DFT results

Task: estimate the r2SCAN result for Mg on C's site in C [Fd-3m] (net spin 1 μB at charge -1 and 0 μB at charge -2) (remark: such values missed their lab check).
Answer: accepting-mode phonon energy ħΩ for charge state -1, along the -1/-2 configuration coordinate 97 meV, reorganization energy in charge state -2, from the optimized geometry of charge state -1 0.04 eV, Huang-Rhys parameter for charge state -2, from the relaxed geometry of charge state -1 0.44, accepting-mode phonon energy ħΩ for charge state -2, along the -1/-2 configuration coordinate 98 meV and 0 K emission peak width (FWHM) for capture of a CBM electron by the -1 charge state 0.15 eV

Q: What does HSE06 give for the yttrium-vacancy pair (Y$_{\mathrm{Hf}}$–V$_{\mathrm{O}}$) in monoclinic HfO$_{2}$ (oxygen site having 3 hafnium neighbours, mean distance 2.08 Å, excess of spin-up over spin-down worth 0 μB at charge +1 and 1 μB at charge 0, charge 0 relaxed to a metastable form) (remark: the host also self-traps holes; such barriers missed their lab check, and real ones can be far lower)?
A: The hole capture barrier E$_{b}$ (classical, CCD, initial charge state q = 0) is 1.74 eV and the Marcus barrier height for hole trapping at the defect with charge 0 is 1.32 eV.

Q: What does r²SCAN on HSE06 geometries give for W on Hf's site in HfZrO4 [Pc] (polar orthorhombic phase, Hf and Zr in alternate (001) planes, charge -1, spin 3/2, about C1 symmetry)?
A: The total net spin on hafnium atoms is 0.05 electrons, the total net spin on oxygen atoms is 0.64 electrons, the total net spin on tungsten atoms is 2.13 electrons and the total net spin on zirconium atoms is 0.19 electrons.

Q: What does HSE06 give for the oxygen-scandium pair (O$_{\mathrm{C}}$–Sc$_{\mathrm{Si}}$) in 4H-SiC (hk pair with h on the C sublattice and k on the Si sublattice, net magnetic moment 0 μB when the charge is +1 and 1 μB when it is 0) (remark: the carrier changes its orbital on the way; from an extrapolated curve; such barriers missed their lab check, and real ones can be far lower)?
A: The classical activation energy for electron capture at charge +1, from the CC diagram is 0.03 eV, the electron capture barrier from Marcus theory (initial charge state +1) is 0.03 eV and the Marcus barrier height for hole trapping at the defect with charge 0 is 0.58 eV.

Q: What does r²SCAN ΔSCF on r²SCAN+rVV10 geometries give for a surface O atom (bonded to 3 Zr, and to Si of the adsorbate; 0.1 Å below the adsorbate-free surface's top heavy atom) beside intact adsorbed SiH2I2 on clean monoclinic ZrO$_{2}$($\bar{1}$11) surface (θ = 0.75 nm⁻²) (remark: its lab check passed, but had no case like this; partly dissociated, with a bond stretched by over 18%; at best metastable, as a reacted form is lower)?
A: The BE(O 1s) relative to E$_{vac}$ of the surface prior to adsorption (single-line experimental calibration) is 536.53 eV, the O 1s core-level shift with respect to the substrate line is 1.38 eV, the initial-state contribution to the substrate-referenced oxygen 1s binding-energy shift is 0.90 eV and the ΔBE_final(O 1s) vs. substrate peak is 0.48 eV.

Q: What does r2SCAN give for an added Na atom in Ta$_{2}$AlC [P6$_{3}$/mmc] (in an Al site, the original Al pushed off it)?
A: The μ(Na) is 0 μB, the Ω$_{rel}$ is 15.6 Å³, the nearest Na–Al separation is 2.29 Å and the nearest Na–Ta separation is 2.62 Å.

Task: estimate the HSE06 on r²SCAN+rVV10 geometries result for Zr-doped 2H-MoS$_{2}$ (P63/mmc) with 4.17% of Mo sites substituted (7.7×10²⁰ cm⁻³) (bulk layered material, ordered neutral dopants, lattice constants fixed at pristine r2SCAN+rVV10 values, SOC neglected) (remark: not checked against measurements).
Answer: energy of the K conduction-band valley above the conduction-band minimum (undoped host) 0.001 eV and doping-induced change in the energy of the K electron valley above the conduction band edge 0.036 eV

Task: estimate the BEEF-vdW on rev-vdW-DF2 geometries result for an ordered monolayer of the phosphonic acid C2H7O3P (R-PO(OH)2 → RPO3H* + ½ H2, R = ethyl) on bare Cu(100) (remark: not checked against measurements; a small difference, which magnifies errors; at one density or more, a proton has passed between the heads, so the equation gives their average form).
Answer: grafting energy per additional molecule between grafting densities of 4.51 and 5.26 nm⁻² (negative = favourable) -0.8 eV

Q: What does r2SCAN give for an iron atom occupying an yttrium lattice site (Fe$_{\mathrm{Y}}$) in C-type Y$_{2}$O$_{3}$ (most stable configuration of each charge state) (remark: not checked against measurements)?
A: The E(1+/0) - E$_{VBM}$ is 0.81 eV, the dε(+1/0)/dP, referenced to the VBM is 17 meV/GPa and the pressure coefficient of the (+1/0) transition level relative to the conduction band, as depth below the CBM is 10 meV/GPa.

Q: What does PW6B95-D3(BJ)//ωB97X-D3(BJ) give for the reactant complex of the gas-phase oxidative addition Ru(cod)(CO)2 + SiH2Cl2 → Ru(SiH2Cl)(cod)Cl(CO)2 (singlet; cod: 1,5-cyclooctadiene) (remark: not checked against measurements)?
A: The ΔH_298 with respect to the isolated reactants is -31.8 kJ mol⁻¹.

Q: What does r²SCAN+rVV10 give for a free-standing (10$\bar{1}$1) film of hexagonal La$_{2}$O$_{3}$, space group P-3m1, 6 cation layers thick (2×1 slab supercell, top and bottom each binding 3 H$_{2}$O per 55 Å² cell, (hkl) in the 3.9 × 3.9 × 6.1 Å setting) (remark: this method missed its lab check)?
A: The specific surface energy (mean of both faces, relative to the crystal and free H2O at 0 K) is -0.3 J/m^2 and the ΔE$_{ads}$ per H$_{2}$O vs. the bare slab (exothermic if negative) is -2.051 eV.

Task: estimate the rev-vdW-DF2 result for adsorbed H$_{2}$O + adsorbed I → adsorbed HI + adsorbed OH on Si-terminated Mo$_{5}$Si$_{3}$(110) (remark: not checked against measurements).
Answer: surface reaction energy ΔE, each adsorbate in its own cell 0.91 eV